First-principles data

LaTlI (P-3m1)
functional: r2SCAN+D3(BJ)
theoretical direct band gap: 0.935 eV

alpha-HGaO2, (010) surface, 5.9 Å thick film
functional: hybrid DFT (HSE06)
theoretical direct band gap: 4.761 eV
measured: HGaO2 (α, Pnma): optical gap = 5.27 eV (direct allowed transition, sol-gel dip-coated film on quartz, UV-VIS absorption)

FrTlCl3 (Fm-3m), (110) surface, 11.7 Å thick film
functional: DFT (PBEsol)
theoretical direct band gap: 0.738 eV

Cd2ZnWO6 (P21/c), (010) surface, 11.0 Å thick film
functional: HSE12
theoretical direct band gap: 4.285 eV

GaGeSe (R-3m), atomically thin sheet, 1L
functional: HISS
theoretical direct band gap: 1.694 eV

HgGeSe (Pmn21), (110) surface, 16.6 Å thick film
functional: HSE12
theoretical direct band gap: 1.129 eV

RaAs2O6 (P-31m), (10-11) surface, 3.5 Å thick film
functional: DFT (r2SCAN)
theoretical direct band gap: 4.471 eV

AgCdAlTe3 (Cm), (010) surface, 4.4 Å thick film
functional: HISS+SOC
theoretical direct band gap: 2.998 eV